Computed values

Within RPBE, the (103) surface of BaMg5Cu2 (space group Immm) is found to have a ΔE_H (RPBE) of -0.29 eV. wolframite-type ScTaO4 was studied in DD-RSH-CAM with spin-orbit coupling, where its calculated E_gap equals 6.97 eV. Ca2Ni3O8 (space group #12) was studied in r2SCAN+U, where its shear modulus G equals 61 GPa and its E equals 161 GPa. Ir3Si2 (space group #164) was studied in DFT-LDA, where its net magnetic moment μ equals 0.00 μB/atom. NaBaCa (space group #74) was studied in r2SCAN+rVV10, where its bulk modulus B equals 11 GPa. HgIn4As4Se (space group R3m) (elements: As and In) was studied in r2SCAN meta-GGA, where its formation energy E_f of the most favorable As–In swap defect equals 2.47 eV. Within DD-r2SCANH, HoVO4 (space group I41/amd) (remark: 4f levels left out) is found to have a smallest vertical gap relative to the band gap E_g, both from DD-r2SCANH of 0.00 eV. La3BiO2 (space group #139) was studied in r2SCAN+rVV10, where its ρ_calc equals 7.70 g/cm3, its E_hull (compound itself excluded from the hull) equals 89 meV per atom, its E_coh per atom equals 5.95 eV per atom and its DOS at E_F equals 0.63 per eV per atom. Ni3Rh2 (space group #71) was studied in OFR2, where its volume per atom equals 11.9 Å^3/atom. Within learned potential, on a structure that it relaxed and DFT didn't, the (111) surface of Zr2IrZn (space group #11) (slab: large) is found to have a ΔE_H* (MLFF energy and relaxation, not DFT-relaxed) of -0.74 eV. Within HSE06 hybrid DFT, Sillén-type BaBiO2Br (space group #63) is found to have a calculated direct band gap of 4.33 eV. Within HSE06+D3, Ag2ZnSnSe3S (space group Cm) is found to have a formation enthalpy of -0.41 eV per atom. The (100) surface of Cr3Si-type Nb3Os was studied in the study of adsorption in BEEF-vdW (on RPBE's structures), where its BEEF-vdW ensemble uncertainty in the H adsorption energy equals 0.05 eV. An interstitial chlorine atom in YTa2N4 (space group #63) was studied in r2SCAN meta-GGA, where its change in total magnetic moment of the cell on adding one Cl atom equals 0.00 μB. Within r2SCAN meta-GGA, La2Cu2Ga (space group #71) is found to have a bulk modulus B of 64 GPa. ZrSnO3 (space group #148) was studied in r2SCAN meta-GGA, where its ρ_calc equals 4.70 g/cm3, its E_hull (compound itself excluded from the hull) equals 132 meV per atom and its E_coh per atom equals 6.14 eV per atom. Na2In2SiS6 (space group #9) was studied in r2SCAN meta-GGA, where its formation enthalpy equals -1.03 eV per atom. Within HSE06 hybrid DFT, cubic Hf3N4 is found to have a calculated direct band gap of 1.95 eV and a calculated band gap in the presence of spin-orbit coupling of 1.83 eV. In experiments on it, the band gap is 1.8 eV (cubic (c-Hf3N4)). Within r2SCAN+rVV10, Zn2SiS4 (space group #82) is found to have a ρ_calc of 3.47 g/cm3, an E_hull (compound itself excluded from the hull) of 15 meV per atom and an E_coh per atom of 3.78 eV per atom. Ca4Ta6O19 (space group #197) (temperature: 300) was studied in PET-OMAD, anharmonic (SCPH), on a structure that the potential relaxed and DFT didn't, where its lowest static phonon frequency in the supercell at 300 K (SCPH, machine-learned potential) equals 30 cm-1, its lowest static phonon frequency among unit-cell-doubling modes at 300 K from SCPH using a machine-learning interatomic potential equals 30 cm-1, its static SCPH frequency of the lowest zone-center optical mode (when polar) at 300 K using an MLIP equals 47 cm-1, its SCPH anharmonicity parameter σ at T = 300 K with quantum nuclear motion, using a machine-learning interatomic potential equals 0.26, its F_vib(300 K, SCPH, MLIP) equals 32.8 meV per atom and its SCPH stabilisation temperature with a machine-learned force field equals 0.0 K. Within QSGW with the vertex, SrBe2N2 (space group #140) is found to have a bandgap E_g (QSGW + vertex) of 4.05 eV and an E_g^dir (QSGW + vertex) of 4.21 eV. Within r2SCAN meta-GGA, the (210) surface of Zr5Ge4 (space group #92) is found to have a surface energy γ of 1.77 J/m^2. Hg8Cd23OsTe32 (space group #16) was studied in r2SCAN+rVV10, where its volume per atom equals 34.3 Å^3/atom. The (110) surface of ScPd4Au4 (space group #139) was studied in r2SCAN meta-GGA, where its surface energy γ equals 1.16 J/m^2. MgH2 (space group Pbca) was studied in r2SCAN+rVV10, where its ρ_calc equals 1.64 g/cm3, its E_hull (compound itself excluded from the hull) equals 42 meV per atom and its E_coh per atom equals 2.40 eV per atom. Experimentally, MgH2 (P42/mnm) has a cohesive energy of 2.27 eV per atom. Experimentally, MgH2 (tetragonal, P42/mnm) has a density of 1.45 g/cm³ (298 K). Within r2SCAN meta-GGA, the (130) surface of LaGeSb (space group #63) is found to have a surface energy γ of 0.77 J/m^2. The (110) surface of RuB2 (space group Pmmn) was studied in r2SCAN meta-GGA, where its surface energy γ equals 2.19 J/m^2. Within a search for surface states (r2SCAN), AlAsO4 (space group P3121) (face: (0 1 2), atoms: as cut) is found to have a calculated portion of the bandgap spanned by surface states of 4.37 eV, a calculated in-gap extent of occupied surface states above the bulk VBM of 2.83 eV and a calculated in-gap extent of unoccupied surface states below the bulk CBM of 1.54 eV. Sr7Al12ZrO24Se2 (space group #8) was studied in r2SCAN meta-GGA, where its net magnetic moment μ equals 0.00 μB/atom. stannite-type Ag2ZnSnS4 was studied in r2SCAN+rVV10, where its ρ_calc equals 4.86 g/cm3, its E_hull (compound itself excluded from the hull) equals 27 meV per atom and its E_coh per atom equals 3.42 eV per atom. In the lab, Ag2ZnSnS4 (pirquitasite, I-4) shows a density of 4.822 g/cm³ (calculated from X-ray cell, X-ray diffraction). Within r2SCAN meta-GGA, Ba2Ga3Ge (space group #69) is found to have a mean formation energy of a set of vacancies of 1.77 eV. MoCrB2 (space group #38) (NM calculation) was studied in r2SCAN meta-GGA, where its ρ_calc equals 7.55 g/cm3, its E_coh per atom equals 5.80 eV per atom and its DOS at E_F equals 0.529 per eV per atom.